First-principles data

1. InGaAlBP4 [Cm, monoclinic]: hybrid DFT (HSE06) (remark: doubtful: it includes the strain energy of another functional's geometry) mixing enthalpy with respect to Cm Ga2AlBP4 and Cm In2AlBP4 6.008 meV/atom